Simulation summary

We ran DFT (PBEsol) on LaY3Al4O12 (Im-3m, No. 229) (remark: doubtful: it includes the strain energy of another functional's geometry) and found that its mixing energy relative to LaAlO3 and YAlO3 in the Pm-3m structure is 2.984 meV/atom. When La3YAl4O12 (Im-3m, No. 229) is calculated with DFT (PBEsol) (remark: doubtful: the cell and its end members may not have kept one structure), the mixing energy relative to LaAlO3 and YAlO3 in the Pm-3m structure is 3.047 meV/atom.